Calculated properties

formula & symmetry & system & method & remark & result \\
\hline
thermal atomic layer deposition of W on W(110) from WOCl4 and CH3OH, with WOCl4 dosed first & - & doses: 10 Pa for 2 s then 100 Pa for 10 s, with 5 s purges & a mean-field microkinetic model on r2SCAN+rVV10//rev-vdW-DF2 (worse than guessing on published processes) & this model missed its lab check; no growth of W, with solid W17O47 favoured; that may be false, as this functional puts deposition too far uphill & net W growth per cycle (400 °C) 0.00 atoms/nm² \\
GaN (P63mc) with Hf on 6.25% of the Ga sites (2.7×10²¹ cm⁻³) & - & periodic array of neutral dopants, at the undoped r2SCAN lattice, no spin-orbit coupling & LAK on r2SCAN geometries & the same calculation in HSE06 missed its lab check; the Fermi level is uncertain & Fermi level above the valence band edge 4.510 eV; rise of the absorption edge 2.127 eV \\
AsH3 on an unpassivated Si0.5Ge0.5(100) film surface, buckled dimers, primitive (2×2) reconstruction & - & coverage 0.82 × 10¹⁴ cm⁻², molecular state & r2SCAN+rVV10 & one random arrangement of the alloy; at best metastable, as a reacted form is lower in r2SCAN+rVV10 & deformation energy of the surface 0.17 eV; deformation energy of the adsorbate 0.17 eV; interaction energy of the deformed adsorbate and surface -1.32 eV; nonlocal dispersion term of the adsorption energy -0.18 eV; zero-point energy change on adsorption 0.06 eV; highest harmonic wavenumber of the adsorbate 2267 cm-1 \\
ZrC & Fm-3m, No. 225 & nickel diffusion via vacancies, substituting for C, as a complex with a vacant C site & PBEsol on r2SCAN geometries & not checked against measurements & solute-vacancy binding energy (positive if they attract) 0.17 eV \\
Q³ α-cristobalite SiO2(101) surface (4.9 SiOH nm⁻²) & - & band of the symmetric C-H stretch of CH3 bonded to Si (3 modes per cell) at the reacting site before the step O-SiMe3* + BCl3 → O-BCl2* + SiMe3Cl (earlier: SiMe3(NMe2) binds at O-H and loses NMe2 as HNMe2), lateral cell size 1.6 nm² & DFT-PBEsol & such values missed their lab check in r2SCAN+rVV10 & harmonic wavenumber (intensity-weighted mean) 2945 cm-1 \\
Nb & Im-3m, No. 229 & V_Nb-O_i associate & DFT-PBEsol & not checked against measurements & formation energy relative to that of O's most stable site 2.04 eV \\
AlN & - & point defect Pd_Al, charge 0, spin 3/2, about C3v symmetry, nucleus: Al with 4 N at 1.87 to 1.90 Å, 3.11 Å from the atom with the most spin, mean of 3 alike & DD-PBE0 on HSE06 geometries & the isotropic part lacks core polarization & isotropic ²⁷Al hyperfine coupling a -0.99 MHz; axial ²⁷Al hyperfine coupling b (A∥ = a + 2b) 0.45 MHz \\
gaseous Ni(OH)(iPr-amd)⁻ & - & doublet, anion of: (N,N'-diisopropylacetamidinato)(hydroxo)nickel & ωB97X-D3(BJ) & - & Ni-O distance 1.867 Å; shortest Ni-N distance (center to ligand) 2.095 Å; longest Ni-N distance (center to ligand) 2.111 Å; N-Ni-N angle 63 degrees; smallest N-Ni-O angle 147 degrees; largest N-Ni-O angle 150 degrees \\
a regular Si-Si bond near the interface of SiO2 on Si0.75Ge0.25(001) strained to Si & - & 1.6 Å into the Si0.75Ge0.25 from interface 1, total charge 0, reaction: Si-Si + H2S → Si-SH + H-Si & DFT-r2SCAN & one path at one site in one model; an end point may not be fully relaxed; the products have a lower arrangement; not checked against measurements & energy of the final state relative to the neutral site alone and H2S in the gas 1.82 eV \\
amorphous gallium zinc oxide with an atomic Ga:Zn ratio of 5:1 & - & O atom (bonded to 2 Ga; to 3 Ga without the defect; 3.83 Å from the defect) at an O vacancy (charge +2; the missing O was bonded to 3 Ga; nearest metals Ga at 1.8 Å, Ga at 2.4 Å, Ga at 2.6 Å, Ga at 2.9 Å and Ga at 3.3 Å) & DFT-r2SCAN & not checked against measurements; a learned potential made the glass; includes a lasting rearrangement of the glass; without the cell's charged background, about 0.2 eV higher per unit of positive charge; with the core hole its sign may differ & initial-state O 1s binding-energy shift (relative to its element's mean in the defect-free film) -0.23 eV; initial-state O 1s binding-energy shift (relative to the same atom without the defect) -0.22 eV \\
an O vacancy near the interface of orthorhombic Hf0.5Zr0.5O2(100) on amorphous SiO2 & - & 0.6 Å into the amorphous SiO2 from interface 1 & DFT-HSE06 & one site in one model; shallow levels aren't counted; includes a wider rearrangement of the stack & stable charge with the Fermi level at the VBM of orthorhombic Hf0.5Zr0.5O2 2 e; stable charge with the Fermi level at the CBM of orthorhombic Hf0.5Zr0.5O2 0.00 e \\
cubic In2O3 & - & Zn_In-W_In associate, q = +2, 6-fold coordinated In site, host In–O bond lengths 2.13–2.23 Å & DFT-r2SCAN & such values missed their lab check & initial-state O 1s binding-energy shift from the perfect crystal (one atom 1.3 Å from the defect's centre) 1.74 eV; initial-state O 1s binding-energy shift from the perfect crystal (one atom 1.6 Å from the defect's centre) 1.07 eV; initial-state O 1s binding-energy shift from the perfect crystal (one atom 2.5 Å from the defect's centre) 1.62 eV; initial-state O 1s binding-energy shift from the perfect crystal (one atom 2.6 Å from the defect's centre) 0.56 eV; initial-state O 1s binding-energy shift from the perfect crystal (one atom 2.7 Å from the defect's centre) 0.57 eV; initial-state O 1s binding-energy shift from the perfect crystal (one atom 2.9 Å from the defect's centre) 0.59 eV \\
sinoite (Si2N2O) & - & point defect Fe_Si, total magnetic moment 5 μB for q = -1 and 4 μB for q = -2 & DFT-HSE06 & such values missed their lab check & emission width at 0 K (electron capture at charge -1) 0.55 eV; emission width at 0 K (hole capture at charge -2) 0.56 eV \\
hydroxylated hexagonal La2O3(0001), with 10.0 OH per nm² & - & band of the O-H stretch of hydrogen-bonded OH bonded to two La and Mo (one mode per cell) at the reacting site after the step O-H* + MoO2Cl2 → O-MoO2Cl* + HCl, 1.2 nm² cell & rev-vdW-DF2 & one of several forms of this termination; the product may have lower forms & mean length of the stretching bonds 0.986 Å \\
the aqueous reaction NH2OH + SiH3(GeH3) → GeH2(ONH2)(SiH3) + H2 & - & undissociated molecules at 1 mol/L in pure water, no explicit solvent & LC-ωPBE-D3(BJ)/SMD//B3LYP-D4 & checked against only a few measurements & Gibbs energy of reaction at 25 °C 18.9 kJ/mol \\
amorphous indium gallium zinc oxide with an atomic ratio of In:Ga:Zn = 5:1:6 & - & O atom (bonded to 3 In and 1 Zn at 1.98 to 2.30 Å), no defects, quench #6 & r2SCAN with semicore states & such values missed their lab check; a learned potential made the glass; the sign means little, as η is near 1 & quadrupole coupling C_Q of ¹⁷O -1.48 MHz \\
GaN & - & Sn_Ga-Mn_Ga associate, charge +1, spin 2, about C1 symmetry, nucleus: Ga with 4 N at 1.94 to 1.96 Å, 3.16 Å from the atom with the most spin & PBEsol on HSE06 geometries & the isotropic part lacks core polarization & isotropic ⁶⁹Ga hyperfine coupling a 20.5 MHz; axial ⁶⁹Ga hyperfine coupling b (A∥ = a + 2b) 1.43 MHz \\
gas-phase oxidative addition Rh(C2H4)(acac) + GeH4 → RhH(C2H4)(GeH3)(acac) & - & acac: acetylacetonate & ωB97X-D3(BJ) & the bond is only partly broken in the product & reaction entropy at 298 K and 1 bar -148.3 J/(mol K); zero-point contribution to the reaction enthalpy 9.9 kJ/mol \\
amorphous In-Ga-Zn oxide (In:Ga:Zn = 1:2:1) & - & Ga atom (bonded to 4 O; 3.90 Å from the defect) at interstitial H (charge -1; as a hydroxyl; nearest metals Ga at 2.3 Å, Ga at 2.3 Å, Zn at 2.8 Å, Zn at 3.0 Å and In at 3.0 Å) & DFT-r2SCAN & not checked against measurements; a learned potential made the glass; metals trap two of the electrons, and in HSE06 such forms are almost never as stable as charge +1; includes a lasting rearrangement of the glass; without the cell's charged background, about 0.2 eV higher per unit of positive charge; with the core hole its sign may differ & initial-state Ga 1s binding-energy shift (relative to its element's mean in the defect-free film) 0.01 eV; initial-state Ga 1s binding-energy shift (relative to the same atom without the defect) 0.09 eV \\
transition state of the gas-phase silylation Co(acac)2 + SiHCl3 → Co(SiCl3)(acac) + Hacac & - & quartet path; Hacac: acetylacetone (enol), acac: acetylacetonate & ωB97X-D3(BJ) & - & magnitude of the imaginary frequency 1247 cm-1; Co-H distance (additional bond between the two reactants) 1.82 Å; Co-H Mayer bond order (additional bond between the two reactants) 0.19; total Hirshfeld charge on the first reactant's atoms 0.11 e; net spin population on the first reactant's atoms 2.91 \\
exchange reaction ZnCl2(g) + SiH(CH3)3(g) → ZnHCl(g) + SiCl(CH3)3(g) & - & - & PW6B95-D3(BJ)//ωB97X-D3(BJ) & not checked against measurements & activation enthalpy at 298 K (from separated reactants, singlet path) 72.0 kJ/mol \\
Au & Fm-3m & F migration by the interstitial mechanism, under 1 bar of F2, as if the solution stayed dilute and no compound formed & r2SCAN+rVV10 + harmonic transition-state theory on rescaled r2SCAN geometries and vibrations & not checked against measurements & log10 of the permeability in atoms/(m s) (100 °C) 15.4; log10 of the permeability in atoms/(m s) (400 °C) 16.8; log10 of the permeability in atoms/(m s) (800 °C) 17.5 \\
binding of C2H8N2 to [Fe(C2H8N2)2(H2O)2]³⁺ in water to give [Fe(C2H8N2)3]³⁺ and 2 H2O & - & ligand, in any protonation state: ethylenediamine & r2SCAN-D4/SMD//B3LYP-D4 with no outer waters & the same calculation in ωB97M-V/SMD missed its lab check; the method's mean absolute error on like measurements is 10.1 log units & log10 of the binding constant at 25 °C 19.2 \\
hydroxylated m-HfO2(001) (7.6 bridging OH nm⁻²) & - & reaction O-H* + AlEt3 → O-AlEt2* + C2H6 (first ligand exchange), periodic cell with a 1.06 nm² cross section & r2SCAN+rVV10 & - & highest occupied level of the slab (after the step, with any gaseous product gone, relative to vacuum) -6.03 eV; lowest unoccupied level of the slab (after the step, with any gaseous product gone, relative to vacuum) -2.29 eV; change in the cell's outward dipole (after the step, with any gaseous product gone, from the surface before the step) 0.02 e Å \\
Si(111) surface with each outermost Si atom capped by one F atom & - & surface Si atom (bonded to 3 Si, and to Cl of the adsorbate; 1.6 Å below the adsorbate-free surface's top heavy atom) beside reacted BCl3 (split into BCl2F (with F from the slab, with no bond to the surface) and Cl (on Si)), coverage 0.87 × 10¹⁴ cm⁻² & r2SCAN+rVV10 & an idealized termination; other products may be lower & shortest bond length Si-Si 2.34 Å; longest bond length Si-Si 2.35 Å; bond length Si-Cl (to the adsorbate) 2.06 Å \\
GaAlSb2 & P-4m2, No. 115 & point defect Sn_Al, alloy with an ordered atomic arrangement & HSE06 + a hydrogenic model with r2SCAN's band mass & spin-orbit coupling matters here, and is left out; not converged with the cell's size; this method missed its lab check & transition level above valence band (+1/0) 1.08 eV; transition level below conduction band (+1/0) 0.01 eV \\
BN & F-43m & interstitial Mo, neutral, 1e20 defects/cm³ & r2SCAN + T-matrix and Boltzmann transport & this method missed its lab check & reduction of the lattice thermal conductivity at 300 K 79 %; added thermal resistivity at 300 K 4.5 m K/kW \\
Ni2Al3 & P-3m1, No. 164 & point defect B_i, other low-energy configuration (not the ground-state site), B next to 3 Ni and 4 Al, Al host atoms pushed off lattice sites, d = 1.22 Å to nearest ideal Al site & DFT-r2SCAN & - & shortest B-Ni distance 2.09 Å; shortest B-Al distance 2.18 Å \\
dissociation of adsorbed CH3CH(CH3)OH into adsorbed CH3C(CH3)OH and H on Ru(0001) with 1.9 preadsorbed Cp ligands per nm² & - & simulation cell of 1.59 nm² in the surface plane & RPBE//rev-vdW-DF2 & any barrier to entering the layer is left out & energy of the transition state relative to the gas-phase reactant 1.61 eV \\
rutile TiO2 & - & point defect Rh_Ti, charge 0, spin 1/2, about C2h symmetry, nucleus: O with 2 Ti at 1.93 to 1.98 Å and 1 Rh at 1.98 Å, 1.98 Å from the atom with the most spin, mean of 2 alike & DD-PBE0 on HSE06 geometries & - & isotropic ¹⁷O hyperfine coupling a -3.10 MHz; axial ¹⁷O hyperfine coupling b (A∥ = a + 2b) -8.87 MHz; quadrupole coupling eQVzz/h of ¹⁷O -4.82 MHz; net spin on the atom (in its Voronoi cell) 0.048 electrons \\
rock salt AlN with Li on 12.5% of the cation sites and V on 12.5% of the cation sites & - & stress-free, one quasi-random Al36Li6V6N48 cell & HSE06 on r2SCAN+rVV10 geometries & not checked against measurements & highest filled level relative to the wurtzite phase's (aligned at the anions) -0.39 eV; lowest empty level relative to the wurtzite phase's (aligned at the anions) 0.23 eV \\
the gas-phase protolysis SnHCl + H2 → SnH2 + HCl & - & - & ωB97M-V//ωB97X-D3(BJ) & this method missed its lab check on activation energies; the saddle lies below the separated products & activation enthalpy at 298 K (from separated reactants, singlet path) 109.0 kJ/mol \\